formula  case  theory  remark  result
(101) surface of α-cristobalite SiO2 with 4.9 F/nm²  ligand transfer F* + CCl4 → Cl* + CFCl3, which hands Cl to a top Si atom (originally bonded to 3 O and 1 F), surface unit cell of 1.63 nm²  rev-vdW-DF2//r2SCAN+rVV10  not checked against measurements  adsorption energy of the unreacted molecule (negative = exothermic) -0.29 eV; energy of the separated products relative to the separated reactants 0.31 eV; energy of the adsorbed product state with respect to the separated reactants 0.03 eV; energy to desorb the gaseous product 0.28 eV
Si(100)-(2×1), with one H on each dimer atom  etch step H2O2(g) → H2O (near the surface, with no covalent bond to it) + O (on the site's neighbour Si and a further Si), with the surface's Si-Si and P-Si parted (the first reaction of H2O2 near the Si-Si back bond of (*Si)2(*SiH)SiH; doped with P; P in place of a subsurface Si, two bonds from the site), 1.18 nm² cell  HSE06-D3(BJ)//r2SCAN+rVV10  not checked against measurements; a state is metallic, and so sensitive to the k-mesh; its electronic state is in doubt  adsorption energy of the pre-reaction complex (negative if exothermic) -0.27 eV
β-Si3N4(0001) terminated with 6.0 NH2 and 6.0 NH groups per nm²  reaction N-H* + SnMe4 → N-SnMe3* + CH4 (first ligand exchange), 1.50 nm² surface cell  rev-vdW-DF2//r2SCAN+rVV10  not checked against measurements  energy of adsorption of the unreacted species (exothermic taken as negative) -0.43 eV; E_rxn (non-interacting reactants to non-interacting products) -0.60 eV; pre-desorption reaction energy E_rxn (vs. separated reactants) -0.75 eV; energy of desorption of the volatile reaction product 0.15 eV
Ge(001)-(2×1):H  reaction GeCl2(g) + H* → GeHCl2* (insertion in a surface bond) at a surface Ge atom, surface cell area 2.56 nm²  ωB97M-V//r2SCAN+rVV10 with a CCSD(T) cluster correction  not checked against measurements  precursor-state adsorption energy before reaction (negative = bound) -0.66 eV; E_rxn (product vs. separated reactants) -1.13 eV